Simulation summary

[AK13] Al2S2Se in I41md (remark: doubtful): directional harmonic mean hole mass ⟨1/mh*⟩⁻¹ = 3.403 mₑ
[mBEEF] Sn2Bi2Te5 in P-3m1: calculated VBM–CBM gap = 0.54 eV